Computed values

[r2SCAN+SOC] monoclinic La5ScO9 (lanthanum scandium oxide) in Cm, monoclinic: computed E_gap = 4.2 eV
[LDA] ZnAl2Te4 in I-4: computed E_gap = 1.5 eV